Calculated properties

When fluorite-type LuH₂ is calculated with r²SCAN+rVV10, the ΔHf is -0.8 eV atom⁻¹. As measured, it has a formation enthalpy of -208 kJ/mol.

We ran r²SCAN+rVV10 on Hg₉O in R3̄m and found that its ΔHf is 0.0 eV atom⁻¹.